Simulation summary

an interstitial of Mo within the atomic layer of unsupported monolayer 2H-MoSSe (Janus) was studied in DFT-HSE06 (remark: the same atoms are lower as another defect; such sites, shapes and spins missed their lab check), where its net spin moment (charge +2) equals 0.0 μB, its net spin moment (charge +1) equals 1 μB, its net spin moment (charge 0) equals 0.0 μB, its net spin moment (charge -1) equals 1 μB and its net spin moment (charge -2) equals 0.0 μB.

oxygen-vacancy–sulfur complex near the amorphous SiO$_{2}$/amorphous InGaZnO$_{4}$ interface (model no. 2) (6.6 angstroms inside the InGaZnO$_{4}$ (amorphous) from interface 1) was studied in DFT-HSE06 (remark: one site in one model), where its net spin moment (charge state +2) equals 0.00 μB, its length of the S atom's shortest bond, to O (charge state +2) equals 1.613 Å and its intrinsic atomic orbital (IAO) charge of the S atom (charge state +2) equals 0.38 e.

a substitutional silicon defect (Si_C) near the SiO$_{2}$-on-SiC interface (4H polytype, (11$\bar{2}$0) plane) (on the 4H-SiC side, 2.0 Å from interface 2, site with 4 Si nearest neighbors) was studied in DFT-HSE06 (remark: one site in one model), where its net spin moment (charge state -1) equals 1 μB, its length of the Si atom's shortest bond, to Si (charge state -1) equals 2.174 Å, its intrinsic atomic orbital (IAO) charge of the Si atom (charge state -1) equals -0.14 e and its largest Hirshfeld spin of one atom, on Si (charge state -1) equals 0.22 μB.

Mo-substitutional Ge in freestanding ML 2H-MoSe$_{2}$ was studied in DFT-HSE06 (remark: the spin is unsure; such sites, shapes and spins missed their lab check), where its net spin moment (charge 0) equals 2 μB.

Within DFT-HSE06, W_S in free-standing monolayer 2H-WS$_{2}$ under 4% biaxial tensile strain (remark: such sites, shapes and spins missed their lab check) is found to have a net spin moment (charge +1) of 1 μB, a net spin moment (charge 0) of 0.0 μB and a net spin moment (charge -1) of 1 μB.

A Si dangling bond (backed by three Si, a centre of the Pb family) near the interface of SiO2 on Si(001) under 1.5% biaxial tension (Si side of interface 1, d = 0.9 Å) was studied in DFT-HSE06 (remark: one site in one model), where its net spin moment (charge state -1) equals 0.00 μB, its length of the Si atom's shortest bond, to Si (charge state -1) equals 2.313 Å and its intrinsic atomic orbital (IAO) charge of the Si atom (charge state -1) equals -0.33 e.

the Se vacancy (V_Se) in a free-standing puckered GeSe monolayer was studied in DFT-HSE06 (remark: such sites, shapes and spins missed their lab check), where its net spin moment (charge +2) equals 0.0 μB, its net spin moment (charge +1) equals 1 μB, its net spin moment (charge 0) equals 0.0 μB, its net spin moment (charge -1) equals 1 μB and its net spin moment (charge -2) equals 0.0 μB.

Mo-substitutional Re in freestanding ML 2H-MoTe$_{2}$ was studied in DFT-HSE06 (remark: such sites, shapes and spins missed their lab check), where its net spin moment (charge +1) equals 0.0 μB, its distance from the Re atom to its nearest neighbour, Te (charge +1) equals 2.68 Å, its Bader charge of the Re atom (charge +1) equals 0.12 e, its net spin moment (charge 0) equals 1 μB, its distance from the Re atom to its nearest neighbour, Te (charge 0) equals 2.64 Å and its Bader charge of the Re atom (charge 0) equals 0.16 e.

Within DFT-HSE06, interstitial H near the interface of amorphous Al2O3 on amorphous InGa3Zn2O8 (5.7 Å into the amorphous Al2O3 from interface 2, bonded to 1 O at charge +1, bonded to 2 Al at charge -1) (remark: one site in one model; its depth differs with its charge) is found to have a net spin moment (charge state -1) of 0.00 μB, a length of the H atom's shortest bond, to Al (charge state -1) of 1.639 Å and an intrinsic atomic orbital (IAO) charge of the H atom (charge state -1) of -0.32 e.

hydrogen interstitial near the interface between orthorhombic Hf$_{0.5}$Zr$_{0.5}$O$_{2}$(100) and amorphous SiO$_{2}$ (4.0 Å into the orthorhombic Hf0.5Zr0.5O2 from interface 2, bonded to 1 O at charge +1, bonded to 2 Hf + 1 Zr at charge -1) was studied in DFT-HSE06 (remark: one site in one model; the H stays a proton, with its electrons on the stack's own atoms), where its net spin moment (charge state 0) equals 1 μB, its length of the H atom's shortest bond, to O (charge state 0) equals 0.968 Å, its intrinsic atomic orbital (IAO) charge of the H atom (charge state 0) equals 0.35 e and its largest Hirshfeld spin of one atom, on Zr (charge state 0) equals 0.44 μB.

an O vacancy near the interface of amorphous Al2O3 on amorphous InGaZnO4 (6.6 Å into the amorphous InGaZnO4 from interface 2, at a site bonded to 2 Ga + 1 In + 1 Zn) was studied in DFT-HSE06 (remark: one site in one model), where its net spin moment (charge state +1) equals 1 μB, its shortest distance across the vacancy, Zn-In (charge state +1) equals 3.16 Å and its largest Hirshfeld spin of one atom, on In (charge state +1) equals 0.24 μB.

Within DFT-r2SCAN, amorphous SiOₓ (x = 1.5) containing one interstitial Ga atom (in the +1 charge state, mean over the most stable site of each cell) (remark: the glass is a bond-switching model) is found to have a net spin moment of 0 μB.

Within DFT-HSE06, a vacancy of Se in free-standing monolayer WSe2 (2H) under 2% biaxial tension (remark: such sites, shapes and spins missed their lab check) is found to have a net spin moment (charge 0) of 0.0 μB and a net spin moment (charge -1) of 1 μB.

Within r2SCAN+rVV10, one Xe atom on free-standing monolayer h-BN with a ten-atom hole (two fused rings) whose 8 rim atoms each carry one H (the relaxed defect's two sides differ, and one is called the upper, in its physisorption well on the upper side) is found to have a net spin moment of 0.00 μB.

oxygen vacancy with incorporated nitrogen near the interface between amorphous HfO$_{2}$ and the amorphous InGa$_{3}$Zn$_{2}$O$_{8}$ beneath it (1.0 angstroms inside the HfO$_{2}$ (amorphous) from interface 1) was studied in DFT-HSE06 (remark: one site in one model), where its net spin moment (charge state +4) equals 1 μB, its length of the N atom's shortest bond, to O (charge state +4) equals 1.303 Å, its intrinsic atomic orbital (IAO) charge of the N atom (charge state +4) equals 0.10 e and its largest Hirshfeld spin of one atom, on N (charge state +4) equals 0.49 μB.

interstitial H near the interface of amorphous Al2O3 on amorphous SiO2 (3.5 Å into the amorphous SiO2 from interface 2, bonded to 1 O at charge +1, bonded to 2 Al at charge -1) was studied in DFT-HSE06 (remark: one site in one model), where its net spin moment (charge state 0) equals 1 μB, its intrinsic atomic orbital (IAO) charge of the H atom (charge state 0) equals 0.01 e and its largest Hirshfeld spin of one atom, on H (charge state 0) equals 0.89 μB.

the As-for-Si substitution at an undercoordinated Si site (three Si–N back bonds, one dangling bond) near the interface in SiO$_{2}$-capped Si$_{3}$N$_{4}$ (2.0 angstroms inside the Si$_{3}$N$_{4}$ (amorphous) from interface 1) was studied in DFT-HSE06 (remark: one site in one model), where its net spin moment (charge state -1) equals 1 μB, its length of the As atom's shortest bond, to N (charge state -1) equals 1.839 Å, its intrinsic atomic orbital (IAO) charge of the As atom (charge state -1) equals 1.00 e and its largest Hirshfeld spin of one atom, on Si (charge state -1) equals 0.52 μB.

an O vacancy with added N near the interface of amorphous Al2O3 on amorphous InGaZn4O7 (1.0 Å into the amorphous InGaZn4O7 from interface 1) was studied in DFT-HSE06 (remark: one site in one model), where its net spin moment (charge state +3) equals 2 μB, its length of the N atom's shortest bond, to O (charge state +3) equals 1.225 Å, its intrinsic atomic orbital (IAO) charge of the N atom (charge state +3) equals -0.14 e and its largest Hirshfeld spin of one atom, on N (charge state +3) equals 1.05 μB.